Calculated properties

When Na2MgSc2Te5 (P3m1, no. 156) is calculated with the RPA on a reaction (on r2SCAN's orbitals), the RPA reaction energy for release of solid tellurium is 2.02 eV per Te atom.
We ran the RPA on a reaction (on r2SCAN's orbitals) on CaMg4Te5 (I-4, no. 82) and found that its RPA reaction energy for release of solid tellurium is 2.03 eV per Te atom.